Na4Si5O12 (No. 46), gap: HSE06, wavelength: 250, thickness: 500 | r²SCAN+rVV10 with independent particles and HSE06's gap, at long wavelengths | long-wave refractive index by independent particles: 1.49 | long-wave birefringence by independent particles: 0.008
Hg3GeF6 (No. 148) | r²SCAN with independent particles and HSE06's gap | spread of the onset of absorption between polarisations: 0.00 eV
TmAg2AsS4 (No. 1) | HSE06 (remark: 4f levels left out) | calculated least direct gap: 1.66 eV
ilmenite-type zinc metatitanate (No. 148) | r²SCAN | volume: 10.3 Å³/atom
NaBeSb (No. 194) | r²SCAN, of the electrons alone, at long wavelengths | birefringence: 0.461 | refractive index: 2.939
ScGeSi (No. 63), wavelength: 633, thickness: 10 | PBEsol | chroma C*: 1 | share of sunlight that a flat surface absorbs: 37 % | transmittance of daylight through a film 10 nm thick: 20 % | width of the hyperbolic range of photon energy: 0.00 eV | contrast of the reflectance between polarisations at 633 nm: 7 points | mean absorption of a small sphere in water from 400 to 700 nm: 13.4 μm² per μm³
Ag2AlBS4 (No. 7) | r²SCAN | net magnetic moment: 0.00 μB/atom
ZrBeSi (No. 187) | PBEsol | phonon-limited resistivity at 300 K along the best direction: 11.48 μΩ cm | ratio of the highest to the lowest resistivity by direction: 1.15 | phonon-limited resistivity at 77 K by Ziman's formula: 1.04 μΩ cm | rise of the phonon-limited resistivity with temperature at 300 K: 0.436 % per K | Drude lifetime of the electrons at 300 K: 64.5 fs | plasma energy in PBEsol: 2.46 eV
Y2TiSiO7 (No. 8) | HSE06 | calculated least direct gap: 6.28 eV
Ga2Se5 (No. 2) | r²SCAN+D4 | density: 4.88 g/cm³ | energy above competing phases: 25 meV/atom
Zr2PCl2 (No. 164) | r²SCAN+rVV10 | spin polarisation of the current, negative for the minority spin: 0.0 % | root-mean-square Fermi velocity: 7.71 10⁵ m/s | lowest plasma frequency of any direction: 0.46 eV | resistivity times mean free path: 20.4 10⁻¹⁶ Ω m² | resistivity times mean free path, along the best axis: 13.6 10⁻¹⁶ Ω m² | highest plasma frequency of any direction: 5.37 eV
calcium stannate (No. 74) | r²SCAN (remark: with a line 98% as strong at 642 cm⁻¹) | strongest infrared line: 316 cm⁻¹
OsPTe (P21/c), temperature: 300 | r²SCAN | lattice thermal conductivity in its best direction at 300 K by the Boltzmann equation in r2SCAN: 35.92 W/(m K) | mean lattice thermal conductivity with one isotope of each element at 300 K by the Boltzmann equation in r2SCAN: 34.60 W/(m K) | share of the heat-carrying phonons' scattering that is by four-phonon collisions at 300 K by the Boltzmann equation in r2SCAN: 2 % | free path beyond which half of the heat is carried at 300 K by the Boltzmann equation in r2SCAN: 164.1 nm
SrZrV2O8 (No. 12) | r²SCAN+rVV10 | density: 3.75 g/cm³ | energy above competing phases: 20 meV/atom | cohesive energy: 6.46 eV/atom
NaHfS2 (No. 166) | r²SCAN+rVV10 | width of the clear window above the lowest plasmon: 0.94 eV | width of the hyperbolic range of photon energy: 1.29 eV | chroma C*: 28 | lightness L*: 39 | redness a*: 23 | yellowness b*: -16
Nb2O4(TeO3) (No. 5) | HSE06 | calculated least direct gap: 4.04 eV | calculated band gap with spin-orbit coupling: 3.72 eV
Cu2SbAsS4 (No. 11) | r²SCAN | volume: 20.2 Å³/atom
paraelectric SbSI (Pnma) | r²SCAN+rVV10 | formation energy: -0.38 eV/atom; vs experimental value: SbSI (phase not stated): formation enthalpy -25.4 kcal/mol (vapour pressure measurement)
Li2ZnS2 (No. 115) | HSE06 | calculated least direct gap: 3.86 eV
RbHgAs (No. 194) | r²SCAN+rVV10 | formation energy: -0.45 eV/atom
NaZnP (No. 129) | r²SCAN+rVV10 | net magnetic moment: 0.00 μB/atom
NaLi2Ge (Fm-3m) | r²SCAN, from the optical spectrum | plasma energy of the free electrons: 4.93 eV
ThIrIn5 (No. 123) | r²SCAN | net magnetic moment: 0.00 μB/atom
Cs3LiGa8 (I-4m2) | r²SCAN | formation energy: -0.18 eV/atom
RbHg(CO3)F (P-6m2) | r²SCAN | density: 5.66 g/cm³ | energy above competing phases: 42 meV/atom | cohesive energy: 4.17 eV/atom
TiRu2Al2 (No. 139) | r²SCAN | volume: 14.0 Å³/atom
Cs2Sn2O3 (I213) | G0W0 with spin-orbit coupling | calculated band gap: 2.81 eV
CuSCN (P63mc) | r²SCAN, of the electrons alone | birefringence: 0.580 | refractive index: 2.161
BaCdSbF (P4/nmm) | r²SCAN with spin-orbit coupling | band gap by r2SCAN with spin-orbit coupling: 0.37 eV | topological band gap by r2SCAN: 0.00 eV
Ca2Pb7F18 (No. 136) | r²SCAN, of the electrons alone, at long wavelengths | refractive index: 1.728 | birefringence: 0.000
RbGeCl2F (No. 8) | r²SCAN+rVV10 | formation energy: -1.88 eV/atom
Y5Ga3 (No. 12) | r²SCAN | share of sunlight that a flat surface absorbs: 47 % | plasmonic quality −ε1/ε2 at 633 nm: 0.05 | reflectance at 633 nm: 50 % | transmittance of daylight through a film 10 nm thick: 32 % | contrast of the reflectance between polarisations at 633 nm: 5 points | ratio of the second-greatest to the greatest of the three principal plasma energies: 0.66